Relaxed structures from a DFT study of interstitial O near the interface of HfO2 on Si(001)

They can include metastable forms and reference structures, such as a clean host or a free molecule. Learned potentials proposed many of the starting structures, and made any amorphous part.

A periodic cell (H4Hf39O91Si104, charge -2), relaxed in r2SCAN:
238
Lattice="10.8885 0 0 0 10.8885 0 -0.3885 -0.5417 31.6355" pbc="T T T"
O 6.586 9.701 0.02
O 1.379 9.432 0.131
O 1.212 4.22 0.29
Si 7.686 8.467 0.382
Si 0.16 10.507 0.368
Si 2.399 3.111 0.549
Si 5.487 10.857 0.495
Si 10.869 5.25 0.631
Si 5.855 5.009 0.719
Si 2.44 8.302 0.668
Si 7.493 3.232 0.763
Si 1.22 1.359 1.665
Si 9.367 9.522 1.723
Si 6.618 1.425 1.946
Si 3.997 4.139 1.92
Si 9.328 4.098 1.948
Si 1.166 6.82 1.935
Si 6.713 6.857 1.872
Si 3.978 9.596 1.852
Si 8.072 0.031 3.161
Si 2.565 0.071 3.161
Si 10.74 2.659 3.154
Si 2.604 5.499 3.247
Si 5.301 8.191 3.212
Si 10.666 8.199 3.214
Si 5.238 2.729 3.321
Si 8.058 5.542 3.3
Si 1.211 4.077 4.524
Si 1.184 9.581 4.529
Si 6.683 9.565 4.536
Si 3.879 1.37 4.632
Si 9.391 1.364 4.578
Si 6.643 4.138 4.599
Si 3.927 6.865 4.608
Si 9.397 6.861 4.663
Si 5.298 0.007 5.923
Si 10.729 0.016 5.947
Si 8.015 2.745 5.924
Si 10.768 5.447 5.932
Si 2.535 8.217 5.925
Si 2.533 2.755 5.957
Si 5.273 5.485 5.965
Si 7.999 8.221 5.958
Si 1.177 1.396 7.306
Si 6.644 1.381 7.298
Si 3.905 4.111 7.322
Si 9.379 4.105 7.284
Si 1.209 6.824 7.312
Si 6.639 6.854 7.307
Si 3.918 9.552 7.285
Si 9.36 9.56 7.327
Si 2.56 0.038 8.627
Si 8.014 5.478 8.626
Si 7.99 0.023 8.691
Si 5.276 2.737 8.667
Si 10.71 2.748 8.67
Si 2.552 5.466 8.701
Si 5.256 8.188 8.664
Si 10.712 8.178 8.67
Si 3.892 1.372 10.028
Si 9.354 1.399 10.04
Si 6.66 4.127 9.986
Si 9.348 6.808 10.036
Si 6.598 9.543 10.044
Si 1.208 9.567 9.982
Si 1.173 4.09 10.058
Si 3.932 6.822 10.052
Si -0.137 0.035 11.358
Si 5.226 0.015 11.413
Si 2.541 2.718 11.415
Si 7.996 2.791 11.374
Si 5.301 5.432 11.389
Si 10.696 5.453 11.419
Si 7.934 8.133 11.384
Si 2.55 8.217 11.351
Si 9.329 9.549 12.614
Si 6.558 1.483 12.685
Si 3.928 4.082 12.745
Si 1.222 6.844 12.692
Si 1.182 1.369 12.814
Si 9.338 4.097 12.821
Si 6.606 6.766 12.83
Si 3.865 9.526 12.801
Si 7.976 0.099 13.866
Si 2.607 5.491 14.043
Si 10.655 8.167 13.962
Si 2.537 0.003 14.215
Si 5.217 2.727 14.201
Si -0.103 2.81 14.18
Si 7.948 5.391 14.249
Si 5.189 8.113 14.161
Si 6.665 9.602 15.181
Si 9.268 1.394 15.322
Si 9.468 6.756 15.434
Si 1.108 9.425 15.414
Si 1.453 4.075 15.468
Si 3.929 1.309 15.641
Si 3.884 6.732 15.636
Si 6.529 4.056 15.69
Si 8.099 8.338 16.438
Si 10.336 -0.264 16.531
Si 0.38 5.795 16.654
Si 1.95 7.619 16.652
Si 5.563 0.007 16.801
Si 7.691 2.336 16.814
Si 2.817 2.773 17.148
Si 4.993 5.192 17.193
O 9.152 9.514 17.152
O 6.671 1.125 17.325
O 6.981 7.698 17.394
O 1.233 2.461 17.521
O 3.859 4.063 17.669
O 10.641 0.322 18.034
H 8.416 2.868 17.994
H 2.148 8.037 18.058
O 5.071 9.984 18.116
O 0.014 5.345 18.174
O 3.235 1.882 18.626
O 5.6 5.855 18.587
Hf 5.978 7.949 19.118
Hf 1.194 1.417 19.257
Hf 9.322 10.177 19.253
O 7.748 8.966 19.484
O 1.777 10.247 19.47
O 3.898 7.9 19.634
O 6.029 3.231 19.701
O 8.603 6.075 19.742
Hf 3.731 10.029 19.797
O 8.17 0.836 19.861
O -0.218 2.74 19.856
Hf 10.165 4.729 19.887
O 10.268 8.607 20.018
Hf 4.128 3.012 20.195
O 2.65 4.425 20.447
Hf 6.865 4.88 20.482
O 4.602 0.9 20.586
O 8.559 3.705 20.632
O 5.512 9.454 20.748
O 10.542 0.236 20.785
O 6.605 7.106 20.897
Hf 6.546 0.391 20.985
O 2.197 1.923 21.018
Hf 8.597 7.681 21.028
Hf 3.349 6.439 21.077
O 4.927 5.014 21.215
Hf 9.293 1.952 21.327
Hf 0.886 9.452 21.349
O 0.461 5.1 21.432
O 1.57 7.498 21.492
O 2.836 10.088 21.711
O 7.806 9.868 21.939
O 7.311 1.858 22.113
Hf 1.737 3.597 22.193
O 9.181 6.093 22.309
O 4.218 2.766 22.352
O 4.318 7.503 22.389
O 10.173 8.379 22.413
O -0.181 2.728 22.579
O 6.983 4.711 22.566
Hf 5.805 8.673 22.72
Hf 3.544 0.794 22.776
O 3.039 5.26 22.903
Hf 0.221 6.545 22.893
O 5.566 0.034 22.969
Hf 5.092 4.391 23.299
O 7.662 7.929 23.295
O 9.158 0.793 23.385
Hf 9.101 9.649 23.518
O 0.446 10.206 23.472
O 2.038 1.915 23.56
O 0.87 4.902 24.025
Hf 7.875 5.947 23.959
Hf 0.204 1.398 24.132
Hf 7.116 1.431 24.127
O 1.593 7.574 24.274
O 3.151 10.265 24.31
O 5.744 6.01 24.416
O 6.216 3.077 24.644
O 9.938 6.627 24.745
O 5.248 8.653 24.703
Hf 2.627 5.884 24.878
O 3.728 4.162 25.075
O 8.591 4.409 25.134
O 4.329 1.366 25.24
Hf 1.534 9.438 25.203
O 6.6 -0.016 25.408
O 0.307 2.816 25.528
O 8.881 9.511 25.475
O 8.408 1.65 25.704
Hf 10.522 4.739 25.727
O 0.805 0.366 25.836
Hf 4.654 10.332 25.757
O 7.623 6.883 25.88
Hf 5.673 7.228 26.132
Hf 4.303 2.893 26.447
O 3.646 6.788 26.406
O 1.409 5.576 26.48
Hf 9.357 7.698 26.5
Hf 7.708 3.337 26.707
O 0.298 8.623 26.728
O 3.006 9.363 26.724
O 5.837 4.268 26.883
Hf 7.86 -0.136 27.042
O 6.1 9.079 27.093
O 9.73 3.381 27.302
Hf 0.39 1.791 27.358
O 2.43 2.72 27.375
O 9.888 5.962 27.457
O 6.813 1.714 27.626
O 4.36 0.376 27.83
O 9.739 0.444 27.779
Hf 2.231 6.618 28.034
O 8.792 8.869 28.08
O 6.021 6.756 28.184
O 1.338 0.187 28.559
Hf -0.212 9.711 28.628
Hf 3.002 9.872 28.635
O 7.775 4.296 28.683
O 3.59 5.323 28.708
O 4.666 2.975 28.78
Hf 5.794 4.883 28.851
O 1.594 8.4 28.941
O 6.944 -0.343 29.031
Hf 9.998 4.592 28.977
O 0.436 2.952 29.105
O 1.109 5.351 29.131
Hf 6.368 8.561 29.141
Hf 5.561 1.16 29.156
Hf 2.419 3.632 29.165
O 4.421 8.712 29.412
O 7.533 7.47 30.489
O 10.136 10.183 30.494
O 2.718 2.433 30.736
O 4.671 0.26 30.79
O 5.367 4.87 30.797
H 7.333 2.317 30.939
O 9.74 5.11 30.894
H 2.692 7.06 31.156

A periodic cell (H4Hf39O91Si104, charge +1, net moment 1 μB), relaxed in r2SCAN:
238
Lattice="10.8885 0 0 0 10.8885 0 -0.3885 -0.5417 31.6355" pbc="T T T"
O 1.323 9.362 0.164
O 1.178 4.159 0.286
Si 7.645 8.397 0.399
Si 0.148 10.488 0.393
Si 5.366 10.724 0.423
Si 2.392 3.085 0.546
Si 10.851 5.202 0.638
Si 7.434 3.193 0.731
Si 5.819 4.986 0.722
Si 2.387 8.229 0.677
Si 1.217 1.327 1.668
Si 9.321 9.497 1.701
Si 6.524 1.356 1.84
Si 9.286 4.046 1.918
Si 3.961 4.125 1.924
Si 6.681 6.811 1.894
Si 3.919 9.518 1.863
Si 1.123 6.764 1.954
Si 8.001 0.003 3.107
Si 10.708 2.621 3.131
Si 2.537 0.032 3.16
Si 5.266 8.144 3.218
Si 10.619 8.17 3.197
Si 5.205 2.679 3.277
Si 2.568 5.464 3.26
Si 8.035 5.489 3.29
Si 9.335 1.332 4.529
Si 1.164 4.041 4.508
Si 1.141 9.548 4.506
Si 6.644 9.541 4.513
Si 3.852 1.339 4.61
Si 6.607 4.088 4.565
Si 3.888 6.832 4.607
Si 9.361 6.83 4.642
Si 5.267 -0.017 5.908
Si 10.68 -0.01 5.912
Si 2.497 2.722 5.933
Si 7.983 2.715 5.9
Si 5.244 5.445 5.94
Si 10.736 5.423 5.916
Si 2.498 8.196 5.912
Si 7.963 8.196 5.934
Si 1.137 1.365 7.27
Si 6.61 1.362 7.27
Si 3.86 4.089 7.283
Si 9.34 4.085 7.251
Si 1.172 6.807 7.287
Si 6.602 6.83 7.271
Si 3.883 9.532 7.26
Si 9.322 9.541 7.294
Si 2.522 0.01 8.611
Si 5.228 2.719 8.631
Si 10.686 2.737 8.635
Si 7.979 5.462 8.6
Si 5.226 8.168 8.638
Si 10.679 8.167 8.646
Si 7.959 0.008 8.665
Si 2.525 5.455 8.675
Si 6.591 4.126 9.933
Si 3.85 1.362 9.991
Si 9.329 1.394 9.991
Si 1.147 4.085 10.016
Si 3.895 6.816 10.024
Si 9.314 6.804 9.996
Si 1.174 9.542 9.969
Si 6.566 9.532 10.006
Si 10.725 0.039 11.329
Si 7.941 2.789 11.294
Si 5.192 0.004 11.377
Si 2.511 2.717 11.389
Si 5.261 5.434 11.374
Si 10.678 5.459 11.378
Si 7.907 8.132 11.356
Si 2.523 8.197 11.358
Si 6.547 1.47 12.615
Si 9.321 9.541 12.569
Si 3.908 4.059 12.724
Si 9.256 4.127 12.703
Si 1.205 6.804 12.7
Si 1.152 1.379 12.78
Si 6.569 6.781 12.793
Si 3.836 9.539 12.78
Si 7.954 0.084 13.822
Si 10.667 8.204 13.939
Si 10.615 2.789 14.049
Si 5.266 2.74 14.15
Si 2.599 5.442 14.083
Si 5.159 8.123 14.147
Si 2.516 0.035 14.2
Si 7.946 5.429 14.191
Si 6.628 9.634 15.142
Si 9.204 1.383 15.297
Si 1.026 4.243 15.357
Si 9.393 6.866 15.372
Si 1.104 9.466 15.405
Si 4.01 1.299 15.562
Si 6.586 4.077 15.617
Si 3.87 6.746 15.635
Si 8.081 8.435 16.434
Si 10.341 -0.211 16.542
O 1.674 3.254 16.51
Si 0.224 5.989 16.696
Si 1.94 7.673 16.662
Si 5.569 -0.002 16.787
Si 7.67 2.343 16.819
Si 3.096 2.792 17.113
Si 5.131 5.256 17.121
O 9.173 9.566 17.168
O 6.639 1.142 17.33
O 6.998 7.721 17.36
O 4.046 4.059 17.55
O -0.214 0.447 18.009
H 8.394 2.878 17.995
O 5.02 9.936 18.016
H 2.15 8.1 18.063
O -0.026 5.419 18.183
O 5.708 5.849 18.528
O 2.768 2.132 18.56
Hf 5.992 7.98 19.096
Hf 9.311 10.22 19.288
O 7.749 9.026 19.448
Hf 1.081 1.378 19.52
O 3.906 7.858 19.601
O 1.717 10.261 19.564
O -0.218 2.834 19.785
O 6.025 3.208 19.783
O 8.646 6.156 19.837
Hf 3.705 9.969 19.769
O 8.171 0.879 19.884
Hf 10.17 4.84 19.961
O 4.532 0.96 20.167
Hf 4.107 3.093 20.271
O 10.176 8.72 20.264
O 2.569 4.445 20.509
Hf 6.876 4.946 20.462
O 8.575 3.769 20.677
O 5.495 9.534 20.69
O 10.548 0.363 20.785
O 6.587 7.099 20.774
Hf 6.416 0.543 20.891
O 4.875 5.036 21.129
Hf 3.355 6.53 21.149
O 2.133 1.865 21.158
Hf 8.474 7.815 21.168
Hf 9.241 1.997 21.394
O 0.42 5.242 21.527
Hf 0.89 9.536 21.504
O 1.55 7.604 21.595
O 2.972 10.016 21.685
O 7.605 9.917 21.922
O 7.311 1.88 22.159
O 4.191 2.788 22.303
Hf 1.703 3.745 22.293
O 9.181 6.292 22.406
O 4.423 7.568 22.37
O 6.961 4.889 22.52
O -0.18 2.782 22.575
O 5.315 0.312 22.746
Hf 3.285 0.824 22.77
O 10.16 8.678 22.788
Hf 5.704 8.973 22.84
O 3.065 5.353 22.951
Hf 0.198 6.715 23.007
O 1.056 -0.344 23.318
Hf 5.084 4.477 23.27
O 7.475 7.94 23.252
O 9.248 0.741 23.388
O 2.094 2.197 23.708
Hf 8.654 9.73 23.75
Hf 7.883 5.978 24.024
Hf 0.254 1.425 24.104
Hf 6.812 1.445 24.1
O 0.888 4.992 24.06
O 1.66 7.679 24.357
O 3.317 -0.31 24.519
O 6.138 3.241 24.46
O 5.772 5.977 24.524
O 6.758 10.312 24.554
O 9.968 6.628 24.838
O 4.993 8.551 24.783
Hf 2.651 5.94 24.956
O 3.725 4.191 25.112
O 8.589 4.404 25.209
Hf 1.684 9.53 25.289
O 5.123 1.323 25.55
O 0.282 2.816 25.55
O 8.984 9.588 25.708
O 0.759 0.358 25.826
O 8.055 1.487 25.753
Hf 10.549 4.756 25.77
O 7.685 7.028 25.851
Hf 4.819 10.257 25.909
Hf 5.708 7.212 26.134
Hf 4.389 2.946 26.456
O 1.439 5.606 26.546
O 3.683 6.794 26.493
Hf 9.452 7.728 26.586
Hf 7.795 3.269 26.804
O 0.407 8.635 26.779
O 3.097 9.444 26.809
O 5.933 4.178 26.913
O 6.262 9.165 27.066
Hf 8.037 -0.158 27.278
Hf 0.488 1.792 27.376
O 2.517 2.672 27.367
O 9.773 3.338 27.351
O 9.918 5.946 27.507
O 4.514 0.325 27.923
O 9.836 0.459 27.874
O 7.087 1.676 27.964
Hf 2.328 6.645 28.113
O 6.148 6.712 28.136
O 8.916 8.861 28.215
O 1.451 0.193 28.571
O 7.836 4.293 28.735
O 3.676 5.28 28.692
Hf -0.048 9.691 28.705
O 4.747 2.937 28.791
Hf 3.151 9.907 28.812
Hf 5.872 4.867 28.889
Hf 10.077 4.585 29.015
O 1.682 8.442 29.037
O 0.529 2.953 29.104
O 6.977 -0.444 29.186
Hf 2.502 3.616 29.168
O 1.197 5.35 29.185
Hf 6.419 8.476 29.179
Hf 5.664 1.149 29.267
O 4.445 8.467 29.28
O 7.521 7.366 30.52
O 10.193 10.234 30.515
O 4.447 -0.013 30.649
O 2.774 2.434 30.759
O 5.362 4.878 30.806
H 7.263 2.313 30.89
O 9.754 5.115 30.904
H 2.655 7 31.168
O 6.11 9.042 31.607

A periodic cell (H4Hf39O91Si104, charge -1, net moment 1 μB), relaxed in r2SCAN:
238
Lattice="10.8885 0 0 0 10.8885 0 -0.3885 -0.5417 31.6355" pbc="T T T"
O 1.292 9.394 0.149
O 1.169 4.206 0.276
Si 7.623 8.433 0.373
Si 0.106 10.505 0.396
Si 5.341 10.765 0.405
Si 2.365 3.11 0.556
Si 7.412 3.214 0.733
Si 5.794 5.008 0.722
Si 10.831 5.232 0.651
Si 2.353 8.262 0.684
Si 1.185 1.35 1.671
Si 9.291 9.515 1.713
Si 6.503 1.378 1.846
Si 3.941 4.142 1.934
Si 9.268 4.065 1.923
Si 6.663 6.84 1.881
Si 3.899 9.549 1.857
Si 1.101 6.792 1.97
Si 7.976 0.022 3.12
Si 10.686 2.642 3.146
Si 2.516 0.055 3.165
Si 5.248 8.169 3.216
Si 10.595 8.19 3.215
Si 5.185 2.697 3.29
Si 2.55 5.484 3.273
Si 8.014 5.515 3.29
Si 1.153 4.054 4.53
Si 1.129 9.564 4.525
Si 6.628 9.554 4.531
Si 9.321 1.345 4.55
Si 3.836 1.352 4.629
Si 6.597 4.106 4.579
Si 3.88 6.849 4.621
Si 9.345 6.84 4.662
Si 5.253 -0.005 5.922
Si 10.669 0.005 5.927
Si 7.973 2.73 5.912
Si 10.723 5.436 5.931
Si 2.49 8.208 5.924
Si 7.95 8.207 5.948
Si 2.486 2.733 5.95
Si 5.235 5.46 5.953
Si 1.133 1.367 7.298
Si 6.607 1.368 7.29
Si 3.86 4.096 7.307
Si 9.338 4.09 7.277
Si 1.17 6.812 7.309
Si 6.599 6.836 7.298
Si 3.88 9.536 7.286
Si 9.318 9.546 7.315
Si 2.519 0.011 8.624
Si 5.229 2.724 8.641
Si 10.683 2.739 8.649
Si 7.981 5.469 8.612
Si 7.959 0.015 8.671
Si 2.526 5.462 8.684
Si 5.225 8.173 8.653
Si 10.677 8.171 8.654
Si 3.857 1.356 10.009
Si 9.332 1.39 10.012
Si 1.153 4.083 10.035
Si 6.603 4.125 9.953
Si 3.901 6.814 10.047
Si 9.322 6.803 10.018
Si 1.176 9.536 9.992
Si 6.574 9.535 10.027
Si 10.728 0.032 11.329
Si 7.954 2.788 11.296
Si 5.202 0.008 11.379
Si 2.521 2.712 11.385
Si 5.271 5.431 11.374
Si 10.691 5.457 11.38
Si 7.917 8.131 11.357
Si 2.527 8.185 11.364
Si 6.567 1.467 12.629
Si 9.328 9.536 12.586
Si 3.926 4.046 12.73
Si 9.277 4.12 12.715
Si 1.223 6.784 12.726
Si 1.167 1.367 12.782
Si 6.584 6.772 12.801
Si 3.853 9.527 12.784
Si 7.959 0.075 13.813
Si 10.68 8.188 13.924
Si 10.642 2.777 14.048
Si 5.287 2.739 14.143
Si 2.626 5.413 14.086
Si 5.171 8.11 14.14
Si 2.532 0.024 14.186
Si 7.963 5.42 14.184
Si 6.633 9.627 15.156
Si 9.221 1.371 15.288
Si 1.068 4.206 15.38
Si 9.414 6.853 15.375
Si 1.123 9.447 15.392
Si 4.035 1.287 15.558
Si 6.607 4.076 15.631
Si 3.896 6.725 15.644
Si 8.097 8.425 16.413
Si 10.379 -0.215 16.505
O 1.7 3.241 16.584
Si 1.963 7.653 16.647
Si 0.258 5.97 16.671
Si 5.589 -0.002 16.809
Si 7.695 2.333 16.797
Si 3.153 2.775 17.118
Si 5.159 5.254 17.141
O 9.19 9.574 17.159
O 6.665 1.14 17.351
O 7.038 7.745 17.41
O 4.08 4.05 17.597
O -0.145 0.42 17.996
H 8.431 2.865 17.972
H 2.167 8.073 18.053
O 5.061 9.969 18.107
O 0.005 5.399 18.175
O 2.884 2.057 18.571
O 5.721 5.862 18.579
Hf 6.035 7.955 19.121
Hf 9.369 10.195 19.227
Hf 1.162 1.335 19.504
O 7.794 9.008 19.506
O 1.8 10.219 19.56
O 6.05 3.245 19.729
O 3.953 7.859 19.651
O -0.169 2.779 19.778
O 8.657 6.115 19.774
Hf 3.772 9.964 19.842
O 8.225 0.841 19.882
Hf 10.203 4.779 19.907
O 10.299 8.67 20.074
Hf 4.172 3.041 20.289
O 4.64 0.917 20.366
O 2.662 4.41 20.495
Hf 6.899 4.908 20.491
O 8.601 3.733 20.632
O 10.61 0.303 20.79
O 5.55 9.465 20.766
O 6.643 7.109 20.893
Hf 6.55 0.424 20.965
O 2.228 1.891 21.108
Hf 3.383 6.441 21.122
Hf 8.622 7.715 21.072
O 4.941 4.991 21.215
Hf 9.284 1.984 21.35
Hf 0.933 9.444 21.441
O 0.495 5.135 21.462
O 1.612 7.522 21.533
O 2.903 10.115 21.768
O 7.812 9.903 21.976
O 7.329 1.878 22.108
Hf 1.75 3.643 22.266
O 9.212 6.113 22.335
O 4.273 2.743 22.368
O 4.377 7.508 22.4
O 10.202 8.396 22.46
O -0.155 2.744 22.567
O 7.006 4.744 22.572
Hf 5.837 8.716 22.76
O 5.569 0.082 22.941
Hf 3.541 0.799 22.916
O 3.078 5.27 22.941
Hf 0.243 6.561 22.949
Hf 5.132 4.4 23.345
O 7.689 7.942 23.292
O 9.179 0.827 23.387
Hf 9.123 9.678 23.546
O 0.476 10.244 23.487
O 2.047 1.976 23.628
Hf 7.912 5.96 23.988
Hf 7.138 1.439 24.144
O 0.902 4.909 24.054
Hf 0.204 1.43 24.175
O 1.617 7.598 24.306
O 5.776 6.016 24.444
O 3.168 10.262 24.371
O 6.227 3.083 24.613
O 5.274 8.689 24.724
O 9.969 6.634 24.773
Hf 2.659 5.912 24.935
O 3.757 4.183 25.115
O 4.331 1.372 25.243
O 8.613 4.428 25.177
Hf 1.548 9.451 25.293
O 6.605 0.011 25.438
O 8.901 9.535 25.491
O 0.32 2.842 25.563
O 8.426 1.667 25.716
Hf 10.552 4.769 25.78
Hf 4.663 10.341 25.833
O 0.805 0.387 25.855
O 7.657 6.931 25.867
Hf 5.71 7.251 26.152
O 3.681 6.844 26.421
Hf 4.306 2.892 26.485
O 1.442 5.638 26.527
Hf 9.378 7.722 26.545
Hf 7.751 3.335 26.76
O 0.316 8.632 26.763
O 2.997 9.427 26.807
O 5.871 4.225 26.905
Hf 7.877 -0.142 27.087
O 6.113 9.092 27.118
O 9.764 3.409 27.338
Hf 0.406 1.809 27.406
O 2.45 2.741 27.403
O 9.898 5.985 27.484
O 6.858 1.695 27.686
O 9.747 0.471 27.803
O 4.399 0.397 27.85
Hf 2.312 6.696 28.1
O 8.813 8.902 28.095
O 6.099 6.732 28.159
O 1.35 0.226 28.59
O 7.804 4.291 28.712
O 3.636 5.332 28.692
Hf -0.184 9.74 28.682
O 4.694 2.971 28.806
Hf 3.046 9.927 28.775
Hf 5.828 4.879 28.876
Hf 10.042 4.63 29.018
O 1.587 8.474 29.002
O 6.918 -0.376 29.083
O 0.468 2.994 29.13
Hf 5.594 1.167 29.2
Hf 2.447 3.669 29.194
O 1.155 5.407 29.155
Hf 6.319 8.524 29.175
O 4.331 8.484 29.275
O 7.503 7.428 30.482
O 10.113 10.225 30.512
O 4.439 0.025 30.611
O 2.728 2.455 30.755
O 5.332 4.888 30.798
H 7.214 2.326 30.882
O 9.734 5.146 30.909
H 2.607 7.03 31.166
O 6.079 9.08 31.559

A periodic cell (H4Hf39O91Si104), relaxed in r2SCAN:
238
Lattice="10.8885 0 0 0 10.8885 0 -0.3885 -0.5417 31.6355" pbc="T T T"
O 1.269 9.382 0.139
O 1.147 4.181 0.284
Si 7.612 8.421 0.37
Si 0.099 10.513 0.359
Si 5.317 10.742 0.38
Si 2.37 3.116 0.532
Si 10.832 5.238 0.626
Si 7.399 3.218 0.714
Si 5.783 5.01 0.706
Si 2.337 8.257 0.659
Si 1.177 1.353 1.639
Si 9.276 9.529 1.682
Si 6.476 1.378 1.807
Si 3.871 9.549 1.839
Si 9.25 4.079 1.892
Si 3.925 4.157 1.92
Si 6.643 6.839 1.873
Si 1.088 6.795 1.953
Si 7.951 0.03 3.084
Si 2.489 0.058 3.139
Si 10.669 2.65 3.106
Si 5.222 8.173 3.193
Si 10.572 8.198 3.182
Si 5.164 2.699 3.258
Si 2.53 5.493 3.254
Si 7.992 5.513 3.27
Si 9.29 1.36 4.509
Si 1.125 4.065 4.497
Si 6.567 4.109 4.55
Si 1.097 9.572 4.495
Si 6.597 9.568 4.497
Si 3.808 1.362 4.594
Si 3.85 6.863 4.597
Si 9.317 6.853 4.628
Si 5.22 0.008 5.892
Si 10.631 0.016 5.891
Si 2.457 2.746 5.914
Si 7.94 2.738 5.885
Si 10.69 5.447 5.9
Si 5.201 5.467 5.921
Si 2.453 8.22 5.898
Si 7.916 8.219 5.911
Si 9.299 4.105 7.244
Si 1.091 1.391 7.251
Si 6.566 1.384 7.263
Si 3.823 4.108 7.277
Si 1.13 6.825 7.278
Si 6.559 6.852 7.256
Si 3.836 9.556 7.252
Si 9.274 9.56 7.279
Si 2.469 0.042 8.587
Si 7.914 0.026 8.65
Si 5.192 2.745 8.627
Si 10.642 2.753 8.62
Si 7.934 5.487 8.58
Si 5.181 8.188 8.617
Si 10.628 8.184 8.625
Si 2.477 5.466 8.659
Si 6.572 4.149 9.939
Si 1.114 9.573 9.942
Si 3.803 1.383 9.98
Si 9.284 1.41 9.984
Si 1.098 4.096 10.015
Si 3.852 6.83 10.002
Si 9.267 6.817 9.989
Si 6.519 9.549 9.998
Si 10.665 0.053 11.327
Si 7.928 2.814 11.298
Si 7.858 8.148 11.347
Si 2.465 8.222 11.295
Si 5.144 0.026 11.357
Si 2.463 2.729 11.381
Si 5.218 5.458 11.358
Si 10.618 5.462 11.371
Si 6.503 1.501 12.592
Si 1.144 6.849 12.64
Si 9.27 9.533 12.588
Si 3.87 4.077 12.708
Si 3.771 9.543 12.729
Si 1.107 1.376 12.781
Si 9.243 4.121 12.761
Si 6.551 6.788 12.8
Si 7.902 0.147 13.82
Si 10.611 8.181 13.944
Si 2.554 5.518 13.988
Si 5.226 2.757 14.142
Si 10.633 2.778 14.122
Si 5.063 8.142 14.12
Si 2.456 -0.003 14.175
Si 7.883 5.415 14.224
Si 6.635 9.564 15.022
Si 9.145 1.399 15.349
Si 1.191 4.209 15.335
Si 9.369 6.817 15.396
Si 1.037 9.446 15.413
Si 3.93 1.304 15.496
Si 3.789 6.759 15.606
Si 6.486 4.102 15.675
Si 10.248 -0.263 16.527
Si 7.987 8.393 16.48
Si 2.725 3.026 16.704
Si 0.269 5.899 16.716
Si 1.899 7.673 16.685
Si 7.587 2.382 16.858
Si 4.941 5.261 17.141
O 9.069 9.532 17.155
O 6.54 1.195 17.362
O 6.918 7.643 17.381
Si 5.053 0.518 17.51
O 3.815 4.044 17.451
O 1.771 2.3 17.756
O 10.589 0.329 18.011
H 8.363 2.902 18.005
H 2.182 8.08 18.079
O 5.146 9.878 18.138
O -0.019 5.329 18.192
O 5.417 5.923 18.558
O 4.098 1.158 18.678
Hf 5.931 7.998 19.131
Hf 1.081 1.356 19.346
Hf 9.294 10.176 19.3
O 7.757 8.938 19.448
O 1.816 10.245 19.54
O 6.076 3.323 19.646
O 8.604 6.079 19.738
O 3.905 7.997 19.717
O 10.596 2.749 19.776
O 8.174 0.868 19.893
Hf 3.791 10.229 19.944
Hf 10.168 4.762 19.969
O 10.294 8.634 20.038
Hf 4.25 3.041 20.329
O 2.811 4.494 20.421
Hf 6.936 4.914 20.547
O 2.275 2.077 20.735
O 8.59 3.727 20.71
O 10.592 0.277 20.785
O 5.563 9.491 20.827
O 6.614 7.119 20.914
O 4.719 0.98 21.018
Hf 6.665 0.351 21.138
Hf 3.415 6.469 21.081
Hf 8.635 7.708 21.064
O 5.017 4.982 21.288
Hf 9.33 1.975 21.371
O 0.593 5.08 21.421
Hf 0.963 9.449 21.388
O 1.649 7.517 21.491
O 8.06 9.828 21.835
O 2.861 10.217 21.81
O 7.388 1.874 22.204
Hf 1.871 3.606 22.207
O 9.289 6.059 22.255
O 4.1 2.87 22.439
O 10.272 8.346 22.426
O 4.349 7.488 22.471
O -0.097 2.728 22.553
O 7.076 4.701 22.616
Hf 5.871 8.591 22.764
O 3.077 5.3 22.915
Hf 0.324 6.53 22.893
Hf 3.745 0.775 23.025
O 5.847 -0.074 23.142
O 7.772 7.901 23.245
O 9.228 0.779 23.426
O 2.061 1.805 23.416
Hf 5.175 4.415 23.354
Hf 9.224 9.631 23.54
O 0.487 10.187 23.516
O 0.953 4.89 24.043
Hf 8.005 5.927 23.982
Hf 0.257 1.397 24.145
Hf 7.226 1.4 24.242
O 1.65 7.579 24.282
O 3.291 10.107 24.338
O 5.856 6.009 24.431
O 6.179 2.999 24.609
O 10.021 6.619 24.733
O 5.435 8.644 24.756
Hf 2.696 5.921 24.905
O 3.804 4.184 25.106
O 4.278 1.3 25.152
O 8.677 4.394 25.19
Hf 1.62 9.432 25.256
O 0.417 2.827 25.523
O 8.874 9.53 25.481
O 6.592 0.149 25.69
O 0.935 0.393 25.831
O 8.52 1.665 25.776
Hf -0.252 4.762 25.752
Hf 4.731 10.253 25.837
O 7.738 6.888 25.863
Hf 5.791 7.185 26.163
Hf 4.4 2.852 26.391
O 3.748 6.848 26.385
O 1.514 5.641 26.527
Hf 9.443 7.719 26.524
O 0.367 8.654 26.721
Hf 7.884 3.323 26.835
O 3.048 9.414 26.815
O 5.973 4.15 26.908
O 6.115 9.005 27.149
Hf 7.978 -0.155 27.175
O 9.899 3.424 27.336
Hf 0.523 1.807 27.372
O 2.562 2.716 27.36
O 9.984 5.997 27.473
O 4.489 0.384 27.828
O 9.862 0.47 27.789
O 7.076 1.705 27.876
Hf 2.441 6.713 28.09
O 8.909 8.903 28.085
O 6.174 6.665 28.165
O 1.439 0.224 28.593
O 3.746 5.309 28.635
O 7.91 4.302 28.732
Hf -0.098 9.725 28.663
O 4.768 2.935 28.818
Hf 3.104 9.929 28.766
Hf 5.915 4.821 28.877
Hf 10.19 4.655 29.001
O 1.627 8.477 28.992
O 6.938 -0.464 29.106
O 0.597 2.999 29.105
Hf 2.571 3.657 29.148
Hf 5.668 1.137 29.196
O 1.283 5.415 29.161
O 4.293 8.364 29.243
Hf 6.284 8.457 29.17
O 7.5 7.403 30.494
O 10.135 10.248 30.48
O 4.43 -0.038 30.568
O 2.782 2.48 30.764
O 5.336 4.888 30.788
H 7.228 2.339 30.871
O 9.787 5.182 30.879
H 2.604 7.019 31.156
O 6.047 9.043 31.574
